F on O's site in amorphous In-Ga-Zn oxide (In:Ga:Zn = 2:2:1), at an O site originally bonded to Ga at 1.83 Å, Ga at 1.99 Å, In at 2.14 Å, Fermi level at the conduction band minimum, against ½F2 and ½O2 | r2SCAN (remark: a learned potential made the glass; not checked against measurements; one site in one model; in a larger cell the conduction band may take its electrons) | defect formation energy, q = -1: 0.99 eV